DFT results

formula  symmetry  case  theory  remark  result
BaYCoMnO5  Pm  (001) surface, ending in Mn over 2 O and, on the other side, ending in O over Ba  DFT (r2SCAN)  -  averaged surface energy E$_{surf}$ 0.93 J m⁻²; mean tensile surface stress τ (in-plane average) 1.6 N/m
Y$_2$Cu$_2$O$_5$  Pna2$_1$, no. 33  neutral v$_{Y}$ center, 4a position, fractional coordinates 0.21, 0.22, 0.33, yttrium-rich environment  DFT (r2SCAN)  -  formation energy E$_f$ 11.06 eV
Ba3Sr4O7  Immm  Er on Sr's site, site 4i at 0 0 0.43, in the growth that favours it most  r2SCAN with HSE06 band edges  -  E$_{form}$ at the VBM (q = +1) -2.90 eV; E$_{form}$ at the VBM (q = 0) 0.95 eV
Mn(SO$_4$)$_2$(010) surface  C2/m, no. 12  outermost layer 2 O, subsurface MnS$_2$O$_4$  r2SCAN+U+rVV10  -  isotropic part of the surface stress tensor (positive for tension) 0.1 N/m
Fe$_x$Co$_{1-x}$Pt (x = 0.75)  P4/mmm, no. 123  configurationally random alloy  DFT (r2SCAN)  -  mean abs. μ$_{spin}$ in Co spheres 2.16 Bohr magnetons; mean abs. μ$_{spin}$ in Fe spheres 3.33 Bohr magnetons; mean abs. μ$_{spin}$ in Pt spheres 0.42 Bohr magnetons
Sr$_3$CuIrO$_6$(110) surface  C2/c, no. 15  outermost layer SrO, subsurface O, from the bulk band edges  hybrid DFT (HSE06)  -  VBM depth below vacuum 4.11 eV
monoclinic Ga$_2$O$_3$  -  (Sn$_{Ga}$ + S$_{O}$) complex  hybrid DFT (HSE06)  -  (3+/+) level relative to the valence band maximum 1.15 eV; (3+/+) level's depth below the conduction band minimum 3.03 eV
Cu2TeBr8  C2/m  -  r2SCAN+rVV10  -  atomic volume 31.1 Å³ per atom
LaBiCu$_2$O$_2$Se$_2$  P4mm, no. 99  Ni$_{Cu}$ center, growth conditions giving the lowest defect formation energy  r2SCAN with HSE06 band edges  -  defect formation energy at mid-gap 0.43 eV
wurtzite AlAs  P6$_3$mc, no. 186  As$_{Al}$ center, growth conditions giving the lowest defect formation energy  r2SCAN with HSE06 band edges  further charges may be stable  E$_{form}$ at the VBM (q = +2) 0.04 eV; E$_{form}$ at the VBM (q = +1) 0.50 eV; E$_{form}$ at the VBM (q = 0) 1.44 eV; E$_{form}$ at the VBM (q = -1) 3.60 eV; E$_{form}$ at the VBM (q = -2) 5.76 eV
Pb$_2$B$_2$O$_5$  P1, no. 1  Tl$_{Pb}$ center, position 1a, x/a = 0.57, y/b = 0.95, z/c = 0.86  DD-RSH-CAM  further charges may be stable  (+/-) level relative to the valence band maximum 1.52 eV; (+/-) level's depth below the conduction band minimum 3.19 eV
BiScS$_2$  R$\bar{3}$m, no. 166  -  DFT (r2SCAN)  -  nearest-neighbour Sc–S distance 2.56 Å; nearest-neighbour Bi–S distance 2.78 Å
zinc-blende ZnSe  F-43m  Se and Zn on each other's sites, charge: 0  DFT (r2SCAN)  -  formation energy of a close antisite pair 6.62 eV
ScZr2N2  Immm  (103) surface, ending in ScZr2N2 over ScZr2N2  DFT (r2SCAN)  -  change in distance of the outermost Zr atoms from the slab midplane on relaxation -0.07 Å; change in distance of the outermost N atoms from the slab midplane on relaxation 0.07 Å; change in distance of the outermost Sc atoms from the slab midplane on relaxation -0.13 Å
wolframite-type GaTaO$_4$  P2/c, no. 13  v$_{Ta}$ center  r2SCAN with HSE06 band edges  further charges may be stable  (3+/2+) level relative to the valence band maximum 0.98 eV; (3+/2+) level's depth below the conduction band minimum 4.17 eV; (2+/0) level relative to the valence band maximum 1.26 eV; (2+/0) level's depth below the conduction band minimum 3.88 eV; (0/-) level relative to the valence band maximum 2.04 eV; (0/-) level's depth below the conduction band minimum 3.11 eV
Si2Te  Cmcm  -  r2SCAN+rVV10  -  nearest-neighbour spacing d(Si–Si) 2.36 Å; nearest-neighbour Si–Te distance 2.53 Å
WAl$_5$(10$\bar{1}$0) surface  P6$_3$22, no. 182  outermost layer WAl$_3$, subsurface WAl$_3$  DFT (r2SCAN)  -  WF 4.16 eV
K$_2$PaF$_7$(001) surface  C2/c, no. 15  outermost layer half a layer of F, subsurface half a layer of F and F  DFT (r2SCAN)  -  change in distance of the outermost F atoms from the slab midplane on relaxation -0.23 Å
TaRuP  Pnma  (001) surface, ending in Ru over P  DFT (r2SCAN)  -  isotropic part of the surface stress tensor (positive for tension) 3.8 N/m
monoclinic SrCrO$_4$(011) surface  -  outermost layer O, subsurface O and Sr  DFT (r2SCAN)  -  position of filled surface states above the valence band edge 0.12 eV; isotropic part of the surface stress tensor (positive for tension) 0.9 N/m
LaPdSb$_2$  P4/nmm, no. 129  neutral v$_{Sb}$ center, 2b site (0.75, 0.25, 0.5), under Sb-rich conditions  r2SCAN+rVV10  -  formation energy E$_f$ 1.40 eV
ordered Mg$_{0.25}$Cd$_{0.75}$S(100) surface  P$\bar{4}$3m, no. 215  outermost layer half a layer of Cd, subsurface 2 S, from the bulk band edges  r2SCAN+rVV10  -  VBM depth below vacuum 6.09 eV
Sr3AlSb3  Cmce  (100) surface, ending in 2 Sr over 2 Sb  r2SCAN+rVV10  -  isotropic part of the surface stress tensor (positive for tension) 0.5 N/m
Cu2CdGeTeSe3  Cm  Ge vacancy  r2SCAN+rVV10 with HSE06 band edges  -  (-/2-) level relative to the valence band maximum 0.60 eV; (-/2-) level's depth below the conduction band minimum 0.20 eV